According to r²SCAN+rVV10, potassium lithium tin telluride (KLiSnTe2) [C2/m] has a calculated band-gap energy of 1.3 eV.

At the HSE06 level, a random solid solution of Ga1.5V0.5O3 [R-3c] shows a calculated band-gap energy of 3.1 eV.